transition-state theory on HSE06-D3(BJ)//r2SCAN+rVV10 predicts that the reaction C3H8(g) → CH(CH3)2* + H* (dissociative adsorption; CH(CH3)2 goes to the Ga atom and H to the N atom) at two bonded surface atoms (bare Ga and bare N) on adsorbate-free GaN(112̄0) (calculated in a cell of 1.14 square nanometers) (remark: r2SCAN+rVV10 missed its lab check on barriers; a lower path may exist) has a log10 of the rate of crossing the barrier in s⁻¹ (from the gas at 1 Torr, per free site, 700 °C) of -3.4, a log10 of the rate of crossing the barrier in s⁻¹ (from the gas at 1 Torr, per free site, 900 °C) of -2.4, a log10 of the rate of crossing the barrier in s⁻¹ (from the gas at 1 Torr, per free site, 1100 °C) of -1.6, a log10 of the rate constant of crossing the barrier in s⁻¹ (from the adsorbed state, 700 °C) of 4.3, a log10 of the rate constant of crossing the barrier in s⁻¹ (from the adsorbed state, 900 °C) of 5.7 and a log10 of the rate constant of crossing the barrier in s⁻¹ (from the adsorbed state, 1100 °C) of 6.7.
r2SCAN molecular dynamics predicts that one impact of a neutral 35 eV Ar atom on Cu(111) with 9.1 nm⁻² of Cl added to the clean surface (normal incidence, aimed 0.1 Å from the middle of the widest gap between the top atoms, path passing 0.09 Å from Cu 0.5 Å below the top and 1.39 Å from Cu 2.5 Å below the top, slab at 0 K) (remark: the adsorbed layer starts crowded, so much of this may come from its strain's release; collision chains can meet their periodic images in this cell; one trajectory, not a mean) has a kinetic energy of the atoms that stay (at the run's end, after 537 fs) of 4.87 eV, a gain in potential energy (at the run's end, after 537 fs) of 6.78 eV and an energy carried off by the damping that stands for the surrounding solid (at the run's end, after 537 fs) of 19.88 eV.
PBEsol (partly with r2SCAN force constants) + T-matrix predicts that the point defect Mnᵢ in wurtzite aluminium nitride [No. 186] (charge state +1) (remark: not checked against measurements; the defect's scattering is probably a little low; a charged defect's resonance can depend on the cell's size) has a lowest resonant phonon-scattering frequency (sharp or broad, from the scattering phase shifts) of 8.0 THz.
r2SCAN+rVV10//rev-vdW-DF2 gives the reaction HfHCpCl2* → HfCpCl2* + H* on Hf/N-terminated HfN(100) (remark: this method puts whole depositions too far uphill) a reaction energy (each species adsorbed separately) of 0.72 eV.
r2SCAN+rVV10 gives polar orthorhombic (Pca21) Hf0.5Zr0.5O2 with Ba on 3.12% of the cation sites and compensating vacancies on 1.56% of the O sites ((111) film at -2% biaxial strain, one quasi-random Zr16Hf15BaO63 cell, lowest unconstrained path found for polarization reversal in 32 formula units) (remark: not checked against measurements) a switching barrier of 29.7 meV per formula unit.
LAK on r2SCAN geometries predicts that In2O3 (Ia-3) with Pb on 1.56% of the In sites (4.8×10²⁰ cm⁻³) (periodic array of neutral dopants, site beside 6 O, at the undoped r2SCAN lattice, site symmetry 2, no spin-orbit coupling) (remark: the same calculation in HSE06 missed its lab check; another form is close in energy, and other methods may prefer it; the mass is rough, as the band is strongly mixed) has an optical effective mass of the electrons of 0.456 m_e and a unscreened plasma energy of 1.20 eV.
HSE06 on r2SCAN geometries gives an In atom (with a share of the trapped electrons; neighbours O at 2.08, 2.25 and 2.37 Å; nearest metal Zn at 2.81 Å; 2.73 Å from the defect) at interstitial H (charge -1; as a hydroxyl; nearest metals In at 2.3 Å, Zn at 2.5 Å, In at 2.5 Å, In at 2.7 Å and Zn at 3.0 Å) in amorphous In-Ga-Zn oxide (In:Ga:Zn = 5:1:3) (remark: such values missed their lab check, which had only other elements; a learned potential made the glass; metals trap two of the electrons, and in HSE06 such forms are almost never as stable as charge +1; includes a lasting rearrangement of the glass) a quadrupole coupling C_Q of ¹¹⁵In of -394 MHz and a field-gradient asymmetry η of 0.41.
LAK on r2SCAN geometries gives an O atom (bonded to 3 In and 1 Zn; 3.03 Å from the defect) at interstitial H (charge -1; as a hydroxyl; nearest metals Zn at 2.1 Å, Zn at 2.4 Å, In at 2.7 Å, In at 2.8 Å and In at 2.9 Å) in amorphous indium zinc oxide with an atomic In:Zn ratio of 2:1 (remark: such values missed their lab check; a learned potential made the glass; it may ionize in a larger cell; metals trap two of the electrons, and in HSE06 such forms are almost never as stable as charge +1) a quadrupole coupling C_Q of ¹⁷O of 1.78 MHz.
HSE06-D3(BJ)//r2SCAN+rVV10 gives the etch step *Ga + *SbH2 + HCl(g) → *Ga-Cl + SbH3(g) (HCl turning SbH2 into SbH3; once the site has reacted with 2 HCl) on bare GaSb(110) slab (computational cell spanning 1.58 nm² in the surface plane) (remark: its k-points omit Γ, so the gap may be too wide; the saddle covers only a later part of the step) a calculated gap of the thin slab with its surface states (at the transition state) of 1.59 eV.
HSE06 at r2SCAN's lattice predicts that the point defect P_In in ZB indium monophosphide (charge 0, C3v symmetry, local vibrational mode: the 3rd highest of 6, mostly of atoms other than the defect's P, in a phonon gap) (remark: its lab check passed, but had no case like this) has a harmonic wavenumber (64-site cell, one k-point) of 278 cm-1.
rev-vdW-DF2 predicts that the bond-breaking step N₂O* → N₂* + oxygen adatom on ruthenium (0001) with a preadsorbed CO density of 9.8 nm⁻² (1.02 nm² of surface per periodic cell) (remark: this method missed its lab check on clean surfaces' barriers) has an activation barrier from the adsorbed reactant of 0.49 eV, a reverse activation barrier from the separately adsorbed products of 3.20 eV, an energy of the transition state relative to the gas-phase reactant of -0.33 eV and an energy of the transition state less that on the clean surface, both relative to the gas of 0.88 eV.
r²SCAN gives cobalt at the symmetric [11̄0] tilt boundary Σ3 (112) of fcc iridium (segregant areal density 1.38 nm^-2) (remark: this method missed its lab check) a segregation energy from its most stable site in bulk Ir (negative if bound) (most stable site) of -0.10 eV.
HSE06 on r2SCAN geometries predicts that a Ga atom (bonded to 4 O; 3.92 Å from the defect) at an O vacancy with one H 2.5 Å away (charge +1; as H on metal; the missing O was bonded to 3 Ga; the metals nearest to the vacant site are Ga at 1.8 Å, Ga at 2.2 Å, Ga at 2.3 Å, Zn at 2.8 Å and Ga at 3.1 Å) in amorphous oxide with a metal composition of In:Ga:Zn = 1:4:1 (remark: such values missed their lab check; a learned potential made the glass) has a quadrupole coupling C_Q of ⁷¹Ga of -15.4 MHz.
RPBE predicts that HBr(ads) on clean Nb(110) (coverage 0.81 per nm², reacted: split into Br (on Nb) and H (on Nb), 1 Br-H bond opened) (remark: the same calculation in r2SCAN+rVV10 missed its lab check; other products may be lower) has a reactive adsorption energy from the gas (negative if exothermic) of -3.08 eV.
r2SCAN+rVV10 gives the etch step *Al + *OH + HF(g) + NH3(g) → *Al-F + H2O(g) + NH3(g) (HF turning OH into H2O, with NH3 as the proton's relay) on hydroxylated (11̄02) surface of α-Al₂O₃, with terminal and bridging OH at 4.1 and 4.1 nm⁻² respectively (computational cell spanning 1.22 nm² in the surface plane) (remark: the saddle covers only a later part of the step) a lower bound on the transition state's imaginary frequency of 361 cm-1.
HSE06 (relaxed in HSE06) predicts that interstitial O in amorphous Ga-Zn oxide (Ga:Zn = 1:2) (at a site where it rests at charge 0 as a peroxide ion, with O bonded to Ga at 1.86 Å, Zn at 2.09 Å, and O bonded to Zn at 1.91 Å, Zn at 2.12 Å, Fermi level at the conduction band minimum, against ½O2) (remark: a learned potential made the glass; not checked against measurements, and a related check on crystals missed; one site in one model) has a formation energy (charge 0) of 1.19 eV and a formation energy (charge -2) of -1.58 eV.
HSE06 gives Ce on Al's site in Al7BN8 [Cm] (an ordered alloy, on the 4b site with 4 N neighbours at a mean 1.90 Å) (remark: a charge may not be stable; not checked against measurements) a highest stable charge of 2 e.
PBE0-D3(BJ)/SMD//B3LYP-D4 with 12 explicit outer waters predicts that the aqueous half-reaction [WOF₄(H₂O)]⁻ + H⁺ + e⁻ → [WF₄(OH)(H₂O)]⁻ (remark: the method's mean absolute error on like measurements is 0.19 V) has a standard reduction potential vs SHE of -0.71 V.
RPBE + harmonic transition-state theory on rescaled rev-vdW-DF2 geometries and vibrations gives outward diffusion of N at the Si-terminated tetragonal WSi2(112) surface (the most weakly bound atom of an adsorbed layer of 9.7 N atoms/nm² (8 per cell), with the others left on the surface, from its most stable site 2.15 to 4.3 Å deep to that up to 2.15 Å deep) (remark: not checked against measurements; the layer reconstructs the surface, and other reconstructions may be lower) a log10 of the rate constant in s⁻¹ (200 °C) of 5.0, a log10 of the rate constant in s⁻¹ (300 °C) of 6.4 and a log10 of the rate constant in s⁻¹ (400 °C) of 7.4.
LAK on r2SCAN geometries gives an O atom (neighbours Zn at 1.89 Å (which has 4 O), Zn at 1.91 Å (4 O), Ga at 2.15 Å (4 O), In at 2.44 Å (4 O); 3.12 Å from the defect) at an O vacancy holding one H (charge -1; as H on metal; the missing O was bonded to 1 In, 1 Ga and 2 Zn; nearest metals Zn at 1.9 Å, Zn at 2.0 Å, Ga at 2.0 Å, In at 2.2 Å and Zn at 2.8 Å) in amorphous In-Ga-Zn oxide (In:Ga:Zn = 1:3:6) (remark: such values missed their lab check; a learned potential made the glass; it may ionize in a larger cell; metals trap two of the electrons, and in HSE06 such forms are almost never as stable as charge +1) a quadrupole coupling C_Q of ¹⁷O of 3.08 MHz and a field-gradient asymmetry η of 0.54.
r2SCAN+rVV10 predicts that a surface Hf atom (bonded to 6 O, and to O of the adsorbate; 2.0 Å below the adsorbate-free surface's top heavy atom) beside intact adsorbed H2O on hydroxylated monoclinic HfO2(-111), with 2.3 terminal OH, 2.3 bridging OH and 2.3 H2O per nm² (coverage 0.76 per nm²) has a shortest bond length Hf-O of 2.04 Å, a longest bond length Hf-O of 2.23 Å and a bond length Hf-O (to the adsorbate) of 2.28 Å.
PBEsol on r2SCAN geometries gives Y migration by the vacancy mechanism in ZrN [Fm-3m] (on Zr's site, paired with a vacancy of Zr, rich limits set by the pure elements or spontaneous vacancies, ignoring other compounds) (remark: the same calculation in r2SCAN missed its lab check; diffusion in real samples may be far faster) an activation energy of diffusion with equilibrium vacancies (Zr-rich) of 7.49 eV and an activation energy of diffusion with equilibrium vacancies (N-rich) of 4.52 eV.
r2SCAN molecular dynamics gives one impact of a neutral 50 eV Ar atom on β-Si3N4(0001) with 6.0 NH2 and 6.0 NH per nm², after 6.0 exchanges per nm² of NH2 for Cl (incident along the normal, aimed at a point 0.1 Å from the highest Si atom, on a line that passes 1.00 Å from Cl 1.7 Å above the top and 0.10 Å from Si 0.1 Å below the top, slab at 0 K, depths below the host's highest atom, negative above it) (remark: one trajectory, not a mean) a kinetic energy of the slab (at 32.1 fs) of 18.18 eV, a kinetic energy of the slab (at 72.7 fs) of 17.65 eV, a kinetic energy of the slab (at 125.9 fs) of 18.58 eV, a kinetic energy of the slab (at 191.3 fs) of 10.39 eV, a kinetic energy of the slab (at 238.8 fs) of 10.29 eV and a kinetic energy of the slab (at 279.9 fs) of 6.52 eV.
RPBE predicts that diffusion of the pair of substitutional Ti and a vacancy on Si sites in bulk C11b MoSi2 (remark: not checked against measurements) has a migration barrier of 1.05 eV.
PBE0-D3(BJ) on r2SCAN+rVV10 geometries predicts that the reaction Si-Si + CH3OH → Si-OCH3 + H-Si of one molecule with one Si-Si bond in amorphous hydrogenated silicon carbide (a-SiC:H) containing 42 at.% hydrogen (Si₄₀C₄₄H₆₀ model) (d(Si–Si) = 2.39 Å, site selected for a low-lying TS, attacked Si (2 C + 2 Si), leaving Si (1 H + 2 C + 1 Si, at 98°, 116° and 116° to the bond)) (remark: barely checked against measurements; the glass is a bond-switching model; probably about 0.2 eV too low, to judge by coupled cluster on molecules) has a transition-state energy (relative to the free gas and the empty glass) of 1.79 eV and an activation barrier (from the molecule's lowest state beside the bond) of 1.68 eV.
HSE06 gives the point defect Rh_Ti in rutile (titanium(IV) oxide) (charge 0, spin 1/2, about C2h symmetry, nucleus: Rh with 6 O at 1.95 to 2.00 Å, part of the defect and with the most spin) (remark: transition-metal guests' couplings missed their lab check; the orbital term is left out, and may be large) an isotropic ¹⁰³Rh hyperfine coupling a of 39.1 MHz and an axial ¹⁰³Rh hyperfine coupling b (A∥ = a + 2b) of 22.2 MHz.
G0W0@ωB97X-D3(BJ)//ωB97X-D3(BJ) gives gaseous HfCp2F2 (name: bis(cyclopentadienyl)difluorohafnium) (remark: not checked against measurements) a binding energy of occupied level 7 (counted from the highest, with levels of like energy grouped) of 13.4 eV, a binding energy of occupied level 8 (counted from the highest, with levels of like energy grouped) of 13.5 eV, a binding energy of occupied level 9 (counted from the highest, with levels of like energy grouped) of 13.5 eV, a binding energy of occupied level 10 (counted from the highest, with levels of like energy grouped) of 13.6 eV, a binding energy of occupied level 11 (counted from the highest, with levels of like energy grouped) of 13.9 eV and a binding energy of occupied level 12 (counted from the highest, with levels of like energy grouped) of 14.1 eV.
PBEsol gives diffusion of the interstitial C along the Σ3 (112)[1-10] symmetric tilt grain boundary in fluorite CoSi2 (remark: not checked against measurements; some host atoms leave their sites in the lowest form; the defect's lowest form includes an antisite, and might come apart) a migration barrier in the easiest direction minus the bulk's of -0.46 eV and a migration barrier in the easiest direction minus the bulk's, plus the segregation energy of -1.08 eV.
PBEsol on r2SCAN+rVV10 geometries predicts that a nonpolar o-phase (Pbcn) ZrO₂ (111) film with 5 layers of metal ions and vacuum on both sides (planes indexed using lattice constants 5.0, 5.6, 5.2 Å, after adsorption of 2 H₂O on each face of the 48 Å² cell) (remark: the same calculation in r2SCAN+rVV10 missed its lab check; the Pbcn crystal isn't quite a minimum; the bare film is only metastable; it may have no barrier to the lower form; only metastable) has an energy change from the bare film (per H2O taken up, negative if favorable) of -1.631 eV.
r2SCAN+rVV10//rev-vdW-DF2 gives CH₃CO(ads) → CH₃(ads) + CO(ads) on O-covered Rh(111), initial O coverage 11.9 atoms nm⁻² (1.01 nm² of surface per periodic cell) (remark: the same calculation in rev-vdW-DF2 missed its lab check on clean surfaces' barriers; the slab's lower magnetic state isn't used) an activation barrier from the adsorbed reactant of 1.26 eV, a reverse activation barrier from the separately adsorbed products of 1.75 eV and an energy of the transition state less that on the clean surface, both relative to the gas of 1.03 eV.
r2SCAN with a full core hole predicts that an O atom (neighbours Ga at 1.96 Å (which has 5 O), In at 2.11 Å (6 O), In at 2.19 Å (6 O), In at 2.27 Å (5 O); 2.09 Å from the defect) at an O vacancy (charge 0; the missing O was bonded to 2 In and 2 Ga; nearest metals Ga at 1.3 Å, In at 1.9 Å, In at 2.2 Å, Ga at 2.6 Å and Ga at 3.6 Å) in amorphous indium gallium oxide with an atomic In:Ga ratio of 1:1 (broadening of 1 eV, energy axis shifted so the ZnO peak matches experiment) (remark: such values missed their lab check; a learned potential made the glass) has an onset of the O K-edge absorption (where the cross-section reaches 0.25 Mb) of 531.35 eV, a centroid of the O K-edge absorption (over 528 to 548 eV) of 538.59 eV, a peak energy of the O K-edge absorption (1st of 3 peaks) of 532.9 eV, a peak energy of the O K-edge absorption (2nd of 3 peaks) of 536.7 eV and a peak energy of the O K-edge absorption (3rd of 3 peaks) of 542.0 eV.
HSE06 on r2SCAN geometries predicts that a Zn atom (bonded to 4 O; 2.68 Å from the defect) at an O vacancy with one H 2.1 Å away (charge -1; as H on metal; the missing O was bonded to 2 In and 2 Zn; the metals nearest to the vacant site are In at 1.4 Å, Zn at 2.2 Å, Zn at 2.6 Å, Zn at 2.7 Å and In at 2.7 Å) in amorphous oxide with a metal composition of In:Ga:Zn = 5:1:6 (remark: such values missed their lab check; a learned potential made the glass; the structure isn't a minimum in HSE06; it may ionize in a larger cell; metals trap two of the electrons, and in HSE06 such forms are almost never as stable as charge +1; the sign means little, as η is near 1) has a quadrupole coupling C_Q of ⁶⁷Zn of 13.1 MHz.